Calculations on anti-site disordering in iridium monosilicide (IrSi) (Pnma, no. 62) (long-range atomic order 0.50, ordered limit 1, random limit 0) with DFT-PBEsol (remark: the lattice partly rebuilt itself on relaxing; a cell changed shape, which a film might not allow; not fully relaxed) yield a shortest distance from Ir to the nearest Ir of 2.52 Å, a shortest distance from Ir to the nearest Si of 2.24 Å and a shortest distance from Si to the nearest Si of 2.30 Å.